Computed values

## Ta2Sb (P63/mmc)
AM05 results
remark: doubtful: it includes the strain energy of another functional's geometry
formation energy from the elements: 0.22 eV atom⁻¹

## TaMo2 (I4/mmm)
PBEsol results
formation energy from the elements: -0.17 eV atom⁻¹

## ordered Ga0.5Al0.5P (P-4m2)
MACE-MPA-0 (machine-learned potential) results
remark: without LO-TO splitting
ω_max(Γ): 438 cm^-1

## rhombohedral barium metatitanate, +2.4% biaxial strain in the (0001) plane
PBE results
me*: 2.34 m_e
experiment: BaTiO3 (P4mm): electron mass = 6.5 m_e (n-type)

## ordered AlAs0.5P0.5 (P-4m2), -3% uniaxial strain along [001]
LDA results
remark: doubtful
average ε∞: 8.943

## Ti6CoCu (P-6m2)
PBEsol results
net spin moment: 0.00 μB per atom

## InAgO (P-42m)
MACE-MPA-0 (machine-learned potential) results
remark: doubtful: it relaxed to a cell whose proportions differ from the given one's by over 8%
wavenumber of the lowest-lying optical phonon at the Brillouin zone centre (negative if imaginary): -75.82 cm^-1

## ZnSnPAs (I212121), -1% biaxial strain in the (001) plane
MACE-MPA-0 (machine-learned potential) results
strain energy Es: 1.248 meV per atom
half-trace of the in-plane stress tensor (compression negative): -0.810 GPa